Computed values

Q: What does r2SCAN on r2SCAN+rVV10 geometries give for a C atom (bonded to 4 F) of intact adsorbed CF4 on bare (0001) face of beta-Si3N4 (coverage 0.67 per nm²) (remark: the surface is metastable, as it has a lower form; at best metastable, as a reacted form is lower; less sure, as electrons probably drifted into a level that the hole pulls down)?
A: The atoms-in-molecules (AIM) charge on C with the core vacancy present and its charge counted is 1.49 e and the number of electrons gained by the adsorbate on core-hole formation from Bader analysis, which overestimates the charge transfer is 0.43.

Q: What does PBEsol on HSE06 geometries give for interstitial Au in 4H-SiC in P63mc (4H polytype, charge 0, spin 1/2, about C1 symmetry, nucleus: C with 4 Si at 1.79 to 1.90 Å, 1.79 Å from the atom with the most spin) (remark: this charge is never the stable one)?
A: The isotropic ¹³C hyperfine coupling constant is 25.5 MHz, the ¹³C anisotropic hyperfine parameter b (A∥ = a + 2b) is 4.44 MHz and the Voronoi spin population of the atom is 0.046 electrons.

Task: estimate the PBEsol ΔSCF on r2SCAN+rVV10 geometries result for a surface O atom (bonded to H and 2 Ga; level with the adsorbate-free surface's top heavy atom) beside reacted H2 (split into H (on Ga) and H (on O)) on bare (010) face of beta-Ga2O3 (coverage 0.73 per nm²) (remark: its lab check passed, but had no case like this; the surface is metastable, as it has a lower form; other products may be lower).
Answer: O 1s core ionization energy (relative to the vacuum level of the surface with no adsorbate, calibrated using one experimental peak) 538.30 eV and O 1s core-level shift with respect to the substrate line 1.87 eV

Q: What does DFT-PBEsol give for hexagonal Re in #194 (in tension along [2-1-10], other stresses relaxed) (remark: in r2SCAN the structure is unstable, or nearly so, even before it's strained; the structure may change to another form before the highest stress)?
A: The true axial stress σt under 10% tensile strain is 21.8 GPa, the true axial stress σt under 12.5% tensile strain is 22.8 GPa, the true axial stress σt under 14% tensile strain is 23.1 GPa, the true axial stress σt under 15% tensile strain is 23.0 GPa, the true axial stress σt under 15.6% tensile strain is 22.7 GPa and the true axial stress σt under 16.2% tensile strain is 22.1 GPa.